We ran DFT-r2SCAN on interstitial N in beta-Si3N4 in P63/m (in its lowest form at each charge) (remark: not checked against measurements) and found that its (-1/0) level relative to the valence band maximum is 1.51 eV, its linear pressure coefficient of ε(0/-1) − E_VBM is -25 meV/GPa and its d[EC − ε(0/-1)]/dP is 40 meV/GPa.